DFT results

Compound, Symmetry, Method, Remark, Electron band mass [m₀]
ordered OsAsTe0.5Se0.5, P-1, MS-B86bl, doubtful, 0.57
InAl4N2P3, R3m, r2SCAN, doubtful: the gap is so narrow that the bands may be inverted, 0.15
C4H12I4N2, P-1, r2SCAN+D3(BJ), doubtful, 1.34
GaAl3BN5, R3m, r2SCAN, -, 0.41